Relaxed structures from a DFT study of W on Si's site at the Frank partial of interstitial type in Si (Fd-3m)

They can include metastable forms and reference structures, such as a clean host or a free molecule. Learned potentials proposed many of the starting structures, and made any amorphous part.

The defect in the dipole's cell (Si623W), relaxed in r2SCAN:
624
Lattice="20.0514 -20.3168 -0.0005 20.2121 20.3168 -0.0013 0 0 15.3992" pbc="T T T"
Si 25.357 -12.397 0.019
Si 18.657 -9.755 0.02
Si 14.125 -9.163 0.01
Si 20.907 -9.006 0.038
Si 14.14 -6.771 0.046
Si 30.062 6.453 0.031
Si 25.579 6.774 0.043
Si 18.799 9.024 0.038
Si 25.589 9.17 0.005
Si 21.048 9.772 0.019
Si 14.329 12.406 0.018
Si 16.602 12.983 -0.002
Si 25.375 -10.053 0.054
Si 27.659 -9.525 0.096
Si 27.658 -7.142 0.106
Si 20.936 -6.652 0.076
Si 29.921 -6.568 0.107
Si 23.218 -5.962 0.093
Si 16.376 -5.896 0.068
Si 29.945 -4.176 0.126
Si 23.271 -3.582 0.131
Si 16.39 -3.516 0.117
Si 11.8 -2.813 0.122
Si 18.671 -2.736 0.124
Si 21.054 2.75 0.124
Si 23.338 3.527 0.116
Si 16.458 3.604 0.136
Si 23.341 5.908 0.067
Si 16.499 5.98 0.097
Si 9.778 6.557 0.128
Si 18.779 6.671 0.077
Si 12.043 7.139 0.114
Si 12.039 9.522 0.094
Si 14.321 10.06 0.055
Si 25.569 -2.873 0.15
Si 18.724 -0.364 0.188
Si 21.005 0.378 0.185
Si 27.976 2.819 0.153
Si 14.17 2.893 0.165
Si 9.757 4.16 0.175
Si 25.557 -0.441 0.265
Si 27.866 0.289 0.315
Si 14.177 0.472 0.278
Si 11.914 -0.297 0.427
W 30.354 1.551 1.415
Si 8.288 -1.341 1.473
Si 6 -1.139 1.6
Si 32.945 1.286 1.581
Si 33.551 -0.963 1.673
Si 5.934 1.123 1.657
Si 3.821 1.952 1.741
Si 37.747 1.975 1.735
Si 22.064 18.349 1.734
Si 19.693 -19.145 1.753
Si 17.557 -15.999 1.84
Si 6.382 -4.773 1.841
Si 8.499 -3.636 1.842
Si 35.685 -1.844 1.755
Si 22.118 16.008 1.836
Si 19.916 19.163 1.753
Si 24.114 -16.066 1.871
Si 19.752 -15.203 1.857
Si 26.442 -13.256 1.943
Si 13.118 -13.135 1.89
Si 19.757 -12.871 1.901
Si 15.299 -12.199 1.9
Si 21.993 -12.14 1.92
Si 15.293 -9.85 1.933
Si 10.817 -9.576 1.898
Si 17.519 -9.004 1.95
Si 10.86 -7.194 1.892
Si 33.305 -4.716 1.887
Si 35.578 -4.172 1.865
Si 6.36 4.735 1.898
Si 33.446 4.881 1.863
Si 28.859 7.182 1.903
Si 22.199 9.03 1.946
Si 28.904 9.573 1.893
Si 24.428 9.883 1.925
Si 17.698 12.163 1.917
Si 24.431 12.242 1.888
Si 19.932 12.891 1.897
Si 26.616 13.216 1.868
Si 13.244 13.27 1.941
Si 19.92 15.224 1.854
Si 28.742 -10.444 2.024
Si 22.022 -9.802 1.96
Si 24.3 -9.17 1.981
Si 30.997 -7.496 2.023
Si 24.334 -6.8 2.013
Si 17.532 -6.645 1.989
Si 26.62 -6.173 2.033
Si 12.982 -6.03 1.974
Si 19.795 -5.874 2.004
Si 12.97 -3.593 2.037
Si 19.829 -3.511 2.043
Si 15.233 -2.735 2.049
Si 24.496 2.747 2.048
Si 19.896 3.53 2.044
Si 26.763 3.601 2.045
Si 31.443 3.65 1.956
Si 19.923 5.894 2.004
Si 26.732 6.037 1.974
Si 13.11 6.205 2.042
Si 22.187 6.668 1.986
Si 15.391 6.827 2.018
Si 8.695 7.492 2.038
Si 15.41 9.191 1.981
Si 17.683 9.825 1.958
Si 10.956 10.441 2.021
Si 26.692 -3.749 2.063
Si 28.993 -3.091 2.071
Si 22.12 -2.783 2.057
Si 22.156 -0.408 2.114
Si 17.579 0.422 2.119
Si 17.605 2.799 2.063
Si 10.793 3.153 2.135
Si 13.073 3.798 2.08
Si 15.309 -0.34 2.175
Si 24.434 0.352 2.172
Si 29.001 -0.584 2.274
Si 10.871 0.715 2.428
Si 8.815 -0.069 3.335
Si 31.016 0.364 3.372
Si 34.437 1.912 3.405
Si 5.019 -1.93 3.546
Si 32.438 -1.551 3.632
Si 2.862 -1.161 3.648
Si 36.645 1.195 3.604
Si 7.137 1.592 3.577
Si 20.724 -18.344 3.676
Si 36.791 -1.116 3.651
Si 2.814 1.152 3.663
Si 18.881 18.37 3.67
Si 20.827 -16.003 3.776
Si 23.045 -15.266 3.797
Si 16.484 -15.233 3.782
Si 23.079 -12.951 3.841
Si 16.439 -12.908 3.82
Si 18.65 -12.098 3.832
Si 11.96 -10.22 3.829
Si 9.709 -6.541 3.806
Si 5.176 -4.22 3.756
Si 9.725 -4.15 3.79
Si 32.241 -3.858 3.821
Si 7.443 3.876 3.82
Si 30.011 4.139 3.797
Si 34.542 4.196 3.79
Si 30.008 6.548 3.817
Si 32.133 7.734 3.814
Si 27.751 10.236 3.818
Si 21.047 12.114 3.824
Si 27.789 12.605 3.796
Si 23.261 12.918 3.809
Si 16.604 12.981 3.83
Si 23.218 15.241 3.766
Si 16.616 15.302 3.777
Si 18.837 16.025 3.77
Si 25.359 -12.394 3.867
Si 25.378 -10.05 3.903
Si 18.658 -9.756 3.871
Si 27.661 -9.52 3.943
Si 14.125 -9.156 3.86
Si 20.907 -9.007 3.888
Si 14.14 -6.765 3.897
Si 20.935 -6.655 3.924
Si 23.216 -5.967 3.941
Si 16.377 -5.893 3.917
Si 23.338 5.911 3.916
Si 16.499 5.98 3.945
Si 18.779 6.671 3.925
Si 25.574 6.782 3.894
Si 18.799 9.023 3.885
Si 25.587 9.175 3.854
Si 12.039 9.522 3.943
Si 21.048 9.772 3.866
Si 14.322 10.059 3.903
Si 14.331 12.404 3.862
Si 27.659 -7.135 3.955
Si 29.919 -6.553 3.958
Si 29.938 -4.151 3.988
Si 23.267 -3.591 3.975
Si 16.39 -3.514 3.966
Si 25.561 -2.89 3.996
Si 11.799 -2.812 3.971
Si 18.672 -2.735 3.972
Si 18.725 -0.364 4.034
Si 21.006 0.379 4.029
Si 21.052 2.751 3.972
Si 27.945 2.801 3.962
Si 14.169 2.893 4.014
Si 23.333 3.531 3.964
Si 16.458 3.604 3.985
Si 9.757 4.159 4.025
Si 9.778 6.557 3.978
Si 12.043 7.14 3.964
Si 25.596 -0.477 4.103
Si 14.175 0.472 4.127
Si 27.89 0.287 4.199
Si 11.911 -0.296 4.278
Si 8.286 -1.339 5.324
Si 5.997 -1.141 5.45
Si 33.714 -1.088 5.518
Si 5.932 1.121 5.506
Si 33.729 1.181 5.46
Si 31.452 1.431 5.451
Si 37.723 1.981 5.544
Si 19.674 -19.143 5.579
Si 35.821 -1.933 5.585
Si 3.82 1.952 5.588
Si 22.058 18.351 5.578
Si 19.906 19.162 5.592
Si 24.114 -16.066 5.719
Si 17.57 -15.997 5.698
Si 19.762 -15.207 5.711
Si 13.101 -13.182 5.732
Si 15.281 -12.214 5.747
Si 10.858 -7.188 5.744
Si 6.383 -4.772 5.69
Si 33.331 -4.726 5.741
Si 35.622 -4.235 5.718
Si 8.5 -3.635 5.692
Si 31.227 3.709 5.733
Si 6.359 4.734 5.747
Si 33.338 4.818 5.701
Si 28.898 9.588 5.744
Si 24.431 12.243 5.737
Si 19.935 12.888 5.744
Si 26.616 13.217 5.717
Si 19.922 15.221 5.697
Si 22.119 16.008 5.683
Si 26.442 -13.256 5.792
Si 19.758 -12.874 5.752
Si 21.992 -12.146 5.77
Si 15.285 -9.86 5.781
Si 22.016 -9.81 5.81
Si 10.813 -9.566 5.752
Si 24.291 -9.184 5.831
Si 17.513 -9.009 5.799
Si 17.529 -6.649 5.838
Si 12.981 -6.027 5.825
Si 26.734 6.039 5.821
Si 22.186 6.669 5.837
Si 28.854 7.205 5.751
Si 22.198 9.031 5.795
Si 15.411 9.191 5.829
Si 17.685 9.827 5.805
Si 24.428 9.885 5.776
Si 17.698 12.166 5.759
Si 13.251 13.263 5.786
Si 28.743 -10.442 5.872
Si 31.001 -7.492 5.87
Si 24.315 -6.82 5.864
Si 26.595 -6.205 5.886
Si 19.793 -5.876 5.852
Si 26.636 -3.798 5.918
Si 12.969 -3.591 5.887
Si 19.828 -3.513 5.891
Si 22.12 -2.785 5.903
Si 15.233 -2.734 5.898
Si 24.492 2.746 5.891
Si 17.604 2.799 5.912
Si 19.894 3.53 5.893
Si 26.753 3.602 5.872
Si 13.073 3.797 5.93
Si 19.923 5.894 5.853
Si 13.111 6.204 5.892
Si 15.392 6.826 5.867
Si 8.695 7.494 5.886
Si 10.957 10.444 5.869
Si 28.914 -3.159 5.957
Si 22.159 -0.408 5.952
Si 15.309 -0.339 6.023
Si 24.437 0.349 5.994
Si 17.579 0.423 5.966
Si 10.792 3.152 5.985
Si 28.848 -0.723 6.239
Si 10.867 0.714 6.28
Si 8.807 -0.069 7.189
Si 30.867 0.062 7.203
Si 5.016 -1.934 7.396
Si 32.546 -1.586 7.447
Si 7.125 1.591 7.432
Si 34.673 1.958 7.419
Si 20.709 -18.347 7.516
Si 2.858 -1.163 7.495
Si 36.825 -1.137 7.513
Si 2.803 1.152 7.506
Si 36.814 1.177 7.512
Si 18.91 18.357 7.53
Si 20.832 -16.006 7.629
Si 23.049 -15.27 7.649
Si 16.479 -15.217 7.623
Si 5.178 -4.225 7.609
Si 9.723 -4.147 7.642
Si 29.965 4.191 7.65
Si 34.526 4.245 7.618
Si 27.787 12.61 7.649
Si 23.219 15.239 7.615
Si 16.64 15.276 7.643
Si 18.855 16.014 7.624
Si 23.079 -12.955 7.692
Si 16.441 -12.897 7.667
Si 25.358 -12.397 7.718
Si 18.652 -12.094 7.68
Si 11.961 -10.223 7.676
Si 18.657 -9.754 7.72
Si 14.123 -9.157 7.709
Si 20.905 -9.008 7.738
Si 14.139 -6.766 7.746
Si 9.707 -6.537 7.659
Si 32.252 -3.873 7.662
Si 7.44 3.874 7.67
Si 29.994 6.573 7.676
Si 25.574 6.782 7.743
Si 32.131 7.731 7.656
Si 18.801 9.025 7.734
Si 25.586 9.176 7.705
Si 21.051 9.771 7.718
Si 27.746 10.244 7.672
Si 21.049 12.113 7.674
Si 14.335 12.399 7.712
Si 23.264 12.916 7.66
Si 16.613 12.962 7.687
Si 25.376 -10.054 7.754
Si 27.66 -9.526 7.795
Si 27.658 -7.144 7.807
Si 20.929 -6.657 7.775
Si 29.923 -6.565 7.812
Si 23.208 -5.971 7.792
Si 16.376 -5.895 7.767
Si 29.942 -4.17 7.848
Si 23.253 -3.595 7.828
Si 16.39 -3.515 7.815
Si 25.539 -2.89 7.85
Si 11.799 -2.812 7.822
Si 18.67 -2.736 7.82
Si 21.05 2.751 7.821
Si 27.91 2.822 7.811
Si 23.33 3.528 7.81
Si 16.46 3.603 7.836
Si 23.339 5.91 7.764
Si 16.501 5.98 7.796
Si 9.776 6.556 7.827
Si 18.781 6.672 7.776
Si 12.042 7.138 7.812
Si 12.039 9.52 7.791
Si 14.323 10.055 7.752
Si 18.725 -0.364 7.88
Si 21.005 0.378 7.872
Si 14.171 2.893 7.864
Si 9.754 4.158 7.874
Si 25.534 -0.467 7.958
Si 14.177 0.472 7.977
Si 11.912 -0.296 8.127
Si 27.794 0.298 8.078
Si 8.277 -1.342 9.176
Si 31.379 1.35 9.162
Si 5.987 -1.14 9.302
Si 33.666 1.155 9.302
Si 35.84 -1.942 9.444
Si 33.735 -1.107 9.377
Si 5.912 1.121 9.36
Si 3.793 1.948 9.446
Si 22.07 18.348 9.434
Si 19.734 -19.147 9.462
Si 17.568 -15.991 9.541
Si 6.382 -4.779 9.548
Si 8.497 -3.637 9.545
Si 37.805 1.985 9.452
Si 31.204 3.646 9.524
Si 33.315 4.791 9.545
Si 22.126 16.006 9.536
Si 19.923 19.159 9.454
Si 24.113 -16.072 9.572
Si 19.761 -15.203 9.558
Si 26.439 -13.259 9.642
Si 13.089 -13.201 9.574
Si 19.759 -12.872 9.601
Si 15.271 -12.225 9.594
Si 21.992 -12.147 9.62
Si 15.279 -9.868 9.63
Si 10.813 -9.568 9.599
Si 17.507 -9.015 9.648
Si 10.858 -7.191 9.593
Si 33.331 -4.736 9.588
Si 35.623 -4.243 9.565
Si 6.357 4.731 9.598
Si 28.842 7.22 9.607
Si 22.201 9.03 9.648
Si 28.892 9.595 9.601
Si 24.433 9.881 9.632
Si 17.703 12.156 9.616
Si 24.432 12.24 9.593
Si 19.938 12.884 9.597
Si 26.62 13.207 9.579
Si 13.253 13.255 9.636
Si 19.931 15.216 9.554
Si 28.741 -10.448 9.723
Si 22.014 -9.811 9.659
Si 24.288 -9.187 9.681
Si 31.003 -7.505 9.721
Si 24.31 -6.824 9.713
Si 17.524 -6.653 9.688
Si 26.59 -6.21 9.734
Si 12.982 -6.028 9.674
Si 19.786 -5.881 9.703
Si 12.971 -3.592 9.737
Si 19.819 -3.517 9.742
Si 15.234 -2.734 9.748
Si 24.482 2.744 9.743
Si 19.9 3.531 9.747
Si 26.742 3.601 9.73
Si 19.926 5.896 9.706
Si 26.73 6.04 9.673
Si 13.11 6.204 9.741
Si 22.192 6.667 9.69
Si 15.391 6.825 9.717
Si 8.693 7.489 9.737
Si 15.412 9.188 9.679
Si 17.687 9.82 9.658
Si 10.957 10.434 9.719
Si 26.626 -3.804 9.763
Si 28.904 -3.167 9.8
Si 22.107 -2.789 9.755
Si 22.132 -0.412 9.809
Si 17.583 0.423 9.816
Si 17.608 2.8 9.765
Si 10.792 3.152 9.834
Si 13.073 3.797 9.779
Si 15.312 -0.339 9.873
Si 24.396 0.347 9.854
Si 28.815 -0.731 10.065
Si 10.869 0.714 10.128
Si 8.81 -0.067 11.034
Si 30.849 0.061 10.999
Si 5.01 -1.93 11.253
Si 32.526 -1.589 11.285
Si 7.128 1.592 11.273
Si 34.622 1.942 11.263
Si 20.703 -18.349 11.416
Si 2.851 -1.162 11.359
Si 36.828 -1.138 11.372
Si 2.798 1.152 11.385
Si 36.775 1.176 11.357
Si 18.912 18.358 11.387
Si 20.826 -16.006 11.48
Si 23.044 -15.27 11.499
Si 16.474 -15.223 11.468
Si 23.077 -12.956 11.542
Si 16.436 -12.903 11.513
Si 18.648 -12.098 11.529
Si 11.962 -10.229 11.523
Si 9.71 -6.544 11.511
Si 5.174 -4.22 11.461
Si 9.725 -4.152 11.492
Si 32.248 -3.878 11.505
Si 7.441 3.875 11.519
Si 29.98 4.159 11.461
Si 34.523 4.234 11.454
Si 30.006 6.546 11.507
Si 32.13 7.725 11.5
Si 27.762 10.218 11.546
Si 21.047 12.113 11.529
Si 27.795 12.593 11.514
Si 23.261 12.918 11.512
Si 16.613 12.961 11.538
Si 23.217 15.241 11.471
Si 16.639 15.275 11.494
Si 18.853 16.015 11.473
Si 25.356 -12.399 11.568
Si 25.373 -10.056 11.603
Si 18.654 -9.757 11.569
Si 27.657 -9.528 11.644
Si 14.122 -9.16 11.558
Si 20.902 -9.011 11.587
Si 14.139 -6.769 11.596
Si 20.926 -6.66 11.624
Si 23.204 -5.976 11.641
Si 16.375 -5.896 11.618
Si 27.925 2.795 11.647
Si 23.346 5.909 11.621
Si 16.5 5.98 11.646
Si 18.78 6.672 11.628
Si 25.587 6.772 11.605
Si 18.799 9.025 11.59
Si 25.593 9.167 11.564
Si 12.04 9.517 11.642
Si 21.049 9.771 11.569
Si 14.323 10.052 11.602
Si 14.336 12.395 11.563
Si 27.654 -7.147 11.656
Si 29.92 -6.575 11.656
Si 29.939 -4.184 11.685
Si 23.247 -3.6 11.676
Si 16.39 -3.516 11.666
Si 25.531 -2.898 11.697
Si 11.8 -2.814 11.672
Si 18.67 -2.736 11.674
Si 18.722 -0.364 11.736
Si 21.001 0.379 11.733
Si 21.057 2.751 11.678
Si 14.17 2.893 11.714
Si 23.343 3.53 11.67
Si 16.459 3.604 11.686
Si 9.755 4.157 11.724
Si 9.776 6.555 11.678
Si 12.042 7.136 11.663
Si 25.519 -0.475 11.799
Si 14.178 0.472 11.826
Si 27.775 0.27 11.912
Si 11.914 -0.297 11.976
Si 8.286 -1.339 13.022
Si 31.329 1.312 12.98
Si 5.998 -1.139 13.151
Si 33.707 -1.101 13.223
Si 5.935 1.122 13.209
Si 33.62 1.165 13.163
Si 19.651 -19.143 13.337
Si 35.815 -1.934 13.293
Si 3.824 1.952 13.297
Si 37.691 1.975 13.343
Si 31.23 3.614 13.323
Si 22.05 18.353 13.296
Si 19.896 19.162 13.322
Si 24.114 -16.066 13.422
Si 17.555 -15.999 13.389
Si 19.752 -15.21 13.408
Si 13.09 -13.205 13.418
Si 15.27 -12.225 13.441
Si 10.86 -7.199 13.445
Si 6.382 -4.771 13.394
Si 33.331 -4.735 13.432
Si 35.62 -4.236 13.411
Si 8.499 -3.634 13.392
Si 6.359 4.734 13.448
Si 33.321 4.789 13.383
Si 24.431 12.242 13.44
Si 26.615 13.218 13.423
Si 19.92 15.222 13.41
Si 22.115 16.01 13.39
Si 26.441 -13.257 13.493
Si 19.751 -12.878 13.451
Si 21.986 -12.151 13.47
Si 15.281 -9.869 13.479
Si 22.01 -9.816 13.509
Si 10.818 -9.582 13.451
Si 24.284 -9.192 13.531
Si 17.509 -9.014 13.498
Si 17.527 -6.652 13.538
Si 12.982 -6.032 13.525
Si 26.754 6.017 13.536
Si 22.188 6.667 13.539
Si 28.899 7.13 13.49
Si 22.199 9.03 13.498
Si 15.41 9.192 13.532
Si 28.919 9.538 13.474
Si 17.683 9.828 13.512
Si 24.429 9.883 13.479
Si 17.696 12.168 13.475
Si 19.933 12.889 13.45
Si 13.252 13.257 13.484
Si 28.742 -10.445 13.573
Si 31.003 -7.502 13.57
Si 24.305 -6.83 13.562
Si 26.581 -6.219 13.584
Si 19.791 -5.879 13.554
Si 26.619 -3.818 13.608
Si 12.97 -3.595 13.587
Si 19.825 -3.515 13.595
Si 28.89 -3.197 13.627
Si 22.116 -2.786 13.609
Si 15.233 -2.735 13.598
Si 24.508 2.742 13.605
Si 17.605 2.799 13.614
Si 19.896 3.53 13.596
Si 26.791 3.578 13.58
Si 13.073 3.797 13.629
Si 19.924 5.894 13.555
Si 13.111 6.205 13.592
Si 15.391 6.827 13.568
Si 8.694 7.492 13.587
Si 10.957 10.437 13.569
Si 22.144 -0.41 13.665
Si 15.31 -0.34 13.724
Si 17.58 0.422 13.67
Si 24.415 0.35 13.709
Si 10.793 3.152 13.684
Si 28.853 -0.774 13.84
Si 10.873 0.714 13.977
Si 8.816 -0.07 14.885
Si 30.802 0.082 14.879
Si 5.02 -1.93 15.097
Si 32.469 -1.581 15.114
Si 7.14 1.593 15.127
Si 20.721 -18.345 15.238
Si 2.863 -1.16 15.202
Si 36.768 -1.126 15.239
Si 2.812 1.153 15.217
Si 34.397 1.913 15.225
Si 20.826 -16.004 15.329
Si 23.044 -15.267 15.349
Si 16.469 -15.232 15.317
Si 5.175 -4.219 15.308
Si 9.725 -4.15 15.34
Si 32.247 -3.871 15.341
Si 36.613 1.183 15.26
Si 34.516 4.217 15.295
Si 27.79 12.603 15.349
Si 23.217 15.241 15.317
Si 18.836 16.025 15.328
Si 18.865 18.37 15.251
Si 23.078 -12.953 15.392
Si 16.431 -12.907 15.363
Si 18.645 -12.098 15.379
Si 11.963 -10.237 15.376
Si 9.709 -6.542 15.357
Si 7.443 3.877 15.369
Si 30.123 3.986 15.357
Si 32.146 7.71 15.359
Si 27.752 10.233 15.373
Si 21.046 12.114 15.377
Si 23.26 12.919 15.36
Si 16.616 15.304 15.359
